Calculated properties

## V2Ni (No. 69), -1% biaxial strain in the (010) plane
DFT (PBEsol) results
remark: without LO-TO splitting
maximum zone-center phonon frequency (no LO-TO splitting): 300 cm-1